Computed values

BaSrRhGe (R3m), under biaxial strain of -3% in the (0001) plane; PET-OMat-S (machine-learned potential); strain energy: 14.62 meV atom⁻¹; average in-plane normal stress (+ tensile, − compressive): -2.431 GPa
C38H22 (P21/c); r²SCANh; theoretical min. direct gap: 2.013 eV